r2SCAN+U run on SrLaVO₄ (space group Cc) finished: electric field gradient Vzz at Sr = -5.58 ×10²¹ V/m², EFG asymmetry parameter η at the Sr site = 0.27, Sr quadrupolar coupling magnitude = 41.2 MHz, frequency of the uppermost Sr NQR line = 6.82 MHz, electric field gradient Vzz at La = -12.5 ×10²¹ V/m², EFG asymmetry parameter η at the La site = 0.20
r2SCAN+rVV10 run on Ba₂MgPd₄Bi₃ (space group P4̄m2) finished: interband contribution to ε2 at 0.5 eV = 56, interband contribution to ε2 at 0.75 eV = 33, interband contribution to ε2 at 1 eV = 21, interband contribution to ε2 at 1.25 eV = 19, interband contribution to ε2 at 1.5 eV = 18, interband contribution to ε2 at 2 eV = 9.6
r²SCAN run on Ti3InN (space group Cmcm) finished: resistivity × MFP, worst axis = 27.2 ×10⁻¹⁶ Ω m²
r²SCAN run on Na2HPO4 (space group P21/c) finished: average Bader volume of Na = 8.5 Å^3, average Bader volume of H = 1.3 Å^3, average Bader volume of P = 2.9 Å^3, average Bader volume of O = 17.3 Å^3